Simulation summary

When rhombohedral ZnHg$_6$S$_2$Se$_5$ (space group R3m, #160) (sheared by +3.38% between the [0001] and [1$\bar{1}$00] axes) is calculated with DFT (PBEsol), the lowest optical phonon at the zone centre (negative if imaginary) is 13.97 cm⁻¹.